Simulation summary

Task: estimate the ωB97M-V/SMD//B3LYP-D4 with no outer waters result for the aqueous conversion of [Zn(CH5N)(H2O)5]²⁺ (octahedral, singlet, ligand bound by 1 amine N) to [Zn(CH5N)(H2O)3]²⁺ (tetrahedral, singlet, ligand bound by 1 amine N) (balanced by liquid water; ligand, in any protonation state: methylamine) (remark: not checked against measurements).
Answer: standard free energy change ΔG° at 25 °C 16.2 kJ mol⁻¹